First-principles data

Calculations on an intact N2 molecule in the interstitial space of amorphous In–Ga–Zn oxide (In/Ga/Zn = 2/1/3) (charge 0, as an N2 molecule, with N bonded to no metal, and N bonded to Zn at 2.48 Å) with r2SCAN (remark: a learned potential made the glass) yield a r(N–N) of 1.102 Å, a wavenumber of the highest harmonic normal mode of the defect in a frozen host of 2296 cm^-1 and a mean QTAIM charge of those N atoms of -0.08 e.
With r2SCAN, we obtain for interstitial molecular N2 in low-density amorphous InGaZnO4 (ρ = 4.75 g/cm³) (charge 0, as an N2 molecule, with N bonded to no metal, and N bonded to no metal) (remark: a learned potential made the glass) a r(N–N) of 1.092 Å, a wavenumber of the highest harmonic normal mode of the defect in a frozen host of 2434 cm^-1 and a mean QTAIM charge of those N atoms of 0.01 e.
With r2SCAN, we obtain for N2 as a molecular interstitial in an amorphous oxide with cation composition In:Zn = 1:3 (charge 0, as an N2 molecule, with N bonded to Zn at 2.06 Å, and N bonded to Zn at 2.46 Å) (remark: a learned potential made the glass) a r(N–N) of 1.098 Å, a wavenumber of the highest harmonic normal mode of the defect in a frozen host of 2329 cm^-1 and a mean QTAIM charge of those N atoms of -0.07 e.
With r2SCAN, we obtain for N2 as a molecular interstitial in an amorphous oxide with cation composition In:Ga = 3:1 (charge 0, as an N2 molecule, with N bonded to no metal, and N bonded to no metal) (remark: a learned potential made the glass) a r(N–N) of 1.097 Å, a wavenumber of the highest harmonic normal mode of the defect in a frozen host of 2354 cm^-1 and a mean QTAIM charge of those N atoms of -0.06 e.
With r2SCAN, we obtain for an intact N2 molecule in the interstitial space of amorphous In–Ga–Zn oxide (In/Ga/Zn = 4/1/1) (charge 0, as an N2 molecule, with N bonded to no metal, and N bonded to no metal) (remark: a learned potential made the glass) a r(N–N) of 1.096 Å, a wavenumber of the highest harmonic normal mode of the defect in a frozen host of 2360 cm^-1 and a mean QTAIM charge of those N atoms of -0.05 e.
With r2SCAN, we obtain for an intact N2 molecule in the interstitial space of amorphous In–Ga–Zn oxide (In/Ga/Zn = 5/1/6) (charge 0, as an N2 molecule, with N bonded to no metal, and N bonded to Zn at 2.32 Å) (remark: a learned potential made the glass) a r(N–N) of 1.099 Å, a wavenumber of the highest harmonic normal mode of the defect in a frozen host of 2316 cm^-1 and a mean QTAIM charge of those N atoms of -0.08 e.
With r2SCAN, we obtain for N2 as a molecular interstitial in an amorphous oxide with cation composition In:Zn = 2:1 (charge 0, as an N2 molecule, with N bonded to Zn at 2.35 Å, and N bonded to Zn at 2.23 Å) (remark: a learned potential made the glass) a r(N–N) of 1.095 Å, a wavenumber of the highest harmonic normal mode of the defect in a frozen host of 2357 cm^-1 and a mean QTAIM charge of those N atoms of -0.06 e.
Calculations on an intact N2 molecule in the interstitial space of amorphous In–Ga–Zn oxide (In/Ga/Zn = 10/1/1) (charge 0, as an N2 molecule, with N bonded to no metal, and N bonded to no metal) with r2SCAN (remark: a learned potential made the glass) yield a r(N–N) of 1.098 Å, a wavenumber of the highest harmonic normal mode of the defect in a frozen host of 2337 cm^-1 and a mean QTAIM charge of those N atoms of -0.06 e.
Calculations on an intact N2 molecule in the interstitial space of amorphous In–Ga–Zn oxide (In/Ga/Zn = 3/2/1) (charge 0, as an N2 molecule, with N bonded to Zn at 2.43 Å, and N bonded to no metal) with r2SCAN (remark: a learned potential made the glass) yield a r(N–N) of 1.095 Å, a wavenumber of the highest harmonic normal mode of the defect in a frozen host of 2367 cm^-1 and a mean QTAIM charge of those N atoms of -0.05 e.